compound & symmetry & system & theory & remark & result \\
\hline
monoclinic CdCoSeTe & No. 8 & - & DFT-PBE & - & electronic density of states near the Fermi level (within about 0.4 eV) 0.618 states/eV per atom; max. atomic spin moment m_s 1.690 μ_B \\
orthorhombic HfNb₃O₈ & No. 65 & +1.6% uniaxial deformation along [100], cell otherwise fixed & DFT-PBE & - & electronic density of states near the Fermi level (within about 0.4 eV) 0.550 states/eV per atom \\
trigonal CsW₃Cl₉ & No. 147 & +1.6% biaxial strain in (0001), no Poisson relaxation & optB88-vdW & doubtful: the average over energy may be far from the value at the Fermi level itself, and can even change the other way & electronic density of states near the Fermi level (within about 0.4 eV) 0.395 states/eV per atom \\
Zr3TiN2 & Imma & Imm2 order & WC & - & electronic density of states near the Fermi level (within about 0.4 eV) 0.536 states/eV per atom \\
Ti3V2Ge3 & P63/mcm & +1.6% uniaxial strain along [0001] & SCAN & - & electronic density of states near the Fermi level (within about 0.4 eV) 0.684 states/eV per atom \\
monoclinic TaWSSe₃ & No. 6 & uniaxial [100] strain of +3% & PBE+D3(BJ) & - & electronic density of states near the Fermi level (within about 0.4 eV) 0.345 states/eV per atom; strain energy 8.468 meV per atom; σ_uniaxial (tensile > 0) 4.819 GPa \\
rhombohedral CaMn₄O₈ & No. 166 & - & DFT-PBEsol & - & electronic density of states near the Fermi level (within about 0.4 eV) 0.392 states/eV per atom; spin polarization around the Fermi energy -98.57 %; max. atomic spin moment m_s 2.121 μ_B \\
orthorhombic Ta₂NbN₃ & No. 25 & uniaxial [010] strain of +2% & DFT-PBE & - & electronic density of states near the Fermi level (within about 0.4 eV) 0.117 states/eV per atom \\